Simulation summary

Q: What does PET-OMat-S (machine-learned potential) give for CaEuFe₄Si₄ (#65)?
A: The average volume per atom is 15.6 Å³/atom.

Task: estimate the r²SCAN+D3(BJ)-ATM result for the (010) surface of AgInTe2 (Pna21) (13.6 Å film).
Answer: electron affinity (EA) 4.04 eV